wurtzite AlN (P6_3mc), Zr_Al–O_N center, in its lowest form at each charge
functional: DD-r2SCAN
remark: not checked against measurements
relaxation volume for q = +1, EF at the VBM: 8.2 Å^3
relaxation volume for q = +1, EF at the CBM: 15.2 Å^3
biaxial strain coefficient of the formation energy ((001) plane, tensile strain positive) in charge state +1, Fermi energy at the valence-band maximum: -167 meV/%
minimum ∂E_form/∂ε over orientations, uniaxial tension along [100] with lateral relaxation, charge state +1, Fermi level at Ev: -65 meV/%
formation energy change per unit tensile strain under [100] uniaxial stress, highest value over orientations, q = +1, EF at the valence band maximum: -48 meV/%